DFT results

regular Si-Si bond near the SiO2/strained-Si0.75Ge0.25(001) interface (lattice-matched in plane to Si), 1.5 Å into the Si0.75Ge0.25 from interface 1, total charge 0, reaction: Si-Si + HF → Si-F + H-Si
functional: HSE06 + transition-state theory with a kT/h prefactor
remark: one path at one site in one model; more than one step, with one saddle converged; not checked against measurements
log10 of the backward rate constant in s⁻¹, including ZPE correction, at 125 °C: -9.0
log10 of the backward rate constant in s⁻¹, including ZPE correction, at 400 °C: 0.2

a Si dangling bond (backed by three O) near the interface of SiO2 on Si0.5Ge0.5(001) strained to Si, 3.6 Å into the amorphous SiO2 from interface 2, total charge 0, reaction: Si-H + HCl → Si-Cl + H2
functional: HISS + transition-state theory with a kT/h prefactor
remark: one path at one site in one model; the products have a lower arrangement; not checked against measurements
log10 of the backward rate constant in s⁻¹, including ZPE correction, at 125 °C: -15.2
log10 of the backward rate constant in s⁻¹, including ZPE correction, at 400 °C: -3.5